According to r2SCAN on HSE06 geometries, Rh on Ti's site in rutile TiO2 (P42/mnm) (charge 0, spin 1/2, about C2h symmetry, nucleus: Ti with 6 O at 1.92 to 1.99 Å, 3.58 Å from the atom with the most spin, mean of 4 alike) (remark: not checked against measurements) has a ⁴⁷Ti quadrupolar coupling constant of -17.0 MHz.

At the r2SCAN on HSE06 geometries level, Ti replacing Zr in monoclinic zirconia (charge -1, spin 1/2, about C1 symmetry, nucleus: Ti with 7 O at 2.03 to 2.34 Å, part of the defect and with the most spin) (remark: not checked against measurements) shows a ⁴⁷Ti quadrupolar coupling constant of 59.2 MHz.

At the r2SCAN on HSE06 geometries level, Mn replacing Ti in tetragonal strontium titanate (I4/mcm) (charge -2, spin 5/2, about Ci symmetry, nucleus: Ti with 6 O at 1.81 to 2.03 Å, 3.88 Å from the atom with the most spin, mean of 4 alike) (remark: not checked against measurements; some of the distortion may be the host's own) shows a ⁴⁷Ti quadrupolar coupling constant of -23.5 MHz.